Simulation summary

formula; space group; system; expt.; theory; remark; result
RbCl2; I4/mmm; (100) surface, 4.5 Å thin film; -; r²SCAN+SOC; -; theoretical energy gap 3.00 eV
InSbGeTe4; -; Cd atom occupying an In lattice site (CdIn) in a sheet, 1 in every 4 substituted; -; DFT (r2SCAN); doubtful; workfunction 4.97 eV
MnYb2Se4; I4_1/amd; -; -; AM05; 4f moments left out; "average DOS within approximately ±0.4 eV of the Fermi level 0.026 states/eV per atom; spin polarization near the Fermi level 52.64 %; largest atomic spin magnetic moment 4.126 μB"
Ni2NpSi2; I4/mmm; -; a = 3.935, c = 9.466 Å (ThCr2Si2 type); DFT (PBEsol); -; "unit-cell edge length a 3.869 angstrom; length of lattice vector c 9.613 angstrom"
SnGe3Si; R3m; Sb substituting for Sn (site 1 of 2), 1 in 6; -; hybrid DFT (HSE06); -; average DOS within approximately ±0.4 eV of the Fermi level 0.176 states/eV per atom
Sn6Fe6Sc; P6/mmm; Zn atom occupying a Sn lattice site (ZnSn) (site 3 of 3), 1 in every 18 substituted; -; DFT (PBEsol); -; "average DOS within approximately ±0.4 eV of the Fermi level 0.832 states/eV per atom; spin polarization near the Fermi level -28.07 %; M_tot per cell 34.54 μB; largest atomic spin magnetic moment 2.107 μB"
Al10CuMo; P-1; neutral Cu-on-Al antisite (CuAl) (next to 10 Al, 1 Cu and 1 Mo), 36 atoms/cell; -; DFT (r2SCAN); -; "average nearest-neighbor outward relaxation at the defect site -0.037 angstrom; maximum displacement of a host atom from its unrelaxed position 0.113 angstrom"
Rh2K2Se3S; Cm; -; -; DFT (PBEsol); doubtful; static relative permittivity 13.3
ScLuO2; R-3m; (11-20) surface, 6.9 Å thin film; -; DFT (r2SCAN); -; "mean distance to the closest neighbouring atom 2.046 angstrom; film thickness (nucleus to nucleus) 5.215 angstrom; shortest nearest-neighbor distance 1.988 angstrom"
C14 Cr2Nb; -; (10-10) surface, 12.6 Å thin film; -; MS0; doubtful: it includes the strain energy of another functional's geometry; γ_surf 3.04 J/m^2
Rh2TiSi; I4/mmm; neutral Ti vacancy defect (VTi), pure-element reservoirs, 32-atom supercell; -; r²SCAN+rVV10; -; defect formation energy 2.58 eV
In4PAsSb2; I-42m; neutral P interstitial, 32-atom cell; -; r²SCAN+D3(BJ)-ATM; -; theoretical HOMO-LUMO energy gap ΔEHL 0.000 eV
AgPd2W; P4/mmm; (110) surface, 5.9 Å thin film; -; DFT (r2SCAN); -; "mean distance to the closest neighbouring atom 2.699 angstrom; film thickness (nucleus to nucleus) 4.187 angstrom; shortest nearest-neighbor distance 2.611 angstrom"
ZrLa3O; Pm-3m; -; -; DFT (r2SCAN); -; unit-cell edge length a 5.092 angstrom
Mg6RhIn2; P31m; neutral In vacancy, 54-atom cell, from the pure elements; -; PET-MAD-S 1.6 (machine-learned potential); -; defect formation energy 1.23 eV
Fe4Al3; I4/mmm; (001) surface, 9.8 Å film; -; DFT-LDA; doubtful: it includes the strain energy of another functional's geometry; γ_surf 1.35 J/m^2
Sr2In2O5; C2/m; (100) surface, 9.6 Å film; -; HSEsol; -; VBM depth below vacuum 4.74 eV
SnGe5; P1; Si atom occupying a Sn lattice site (SiSn) (site 2 of 2), 1 in every 6 substituted; -; DFT (r2SCAN); -; substitutional energy -0.09 eV
SnHfS3Te; Cm; neutral S-on-Te antisite (STe) (next to 3 Hf), pure-element reservoirs, 24-atom supercell; -; rVV10; -; defect formation energy -1.28 eV
Hg3BeS4; I-42m; -; -; hybrid DFT (HSE06); -; "unit-cell edge length a 5.651 angstrom; length of lattice vector c 11.19 angstrom; theoretical density 6.870 g/cm³; mean distance to the closest neighbouring atom 2.289 angstrom; shortest nearest-neighbor distance 2.128 angstrom"
MgGa2Te4; I-4; Bi substituting for Mg, 1 in 5; -; PBEsol+D3; doubtful: it includes the strain energy of another functional's geometry; substitutional energy 2.82 eV
Hf3GeO8; P2/m; neutral Hf vacancy defect (VHf) (site 1 of 2), pure-element reservoirs, 24-atom supercell; -; DFT-LDA; doubtful: it includes the strain energy of another functional's geometry; defect formation energy 18.12 eV
Ta3Si2; P4/mbm; neutral Si vacancy defect (VSi), supercell size: 30 atoms, chemical potential limit: Si-rich; -; PET-MAD-S 1.6 (machine-learned potential); -; defect formation energy 2.06 eV
Sn4InSr; Immm; (010) surface, 14.0 Å thin film; -; rVV10; doubtful: it includes the strain energy of another functional's geometry; γ_surf 0.71 J/m^2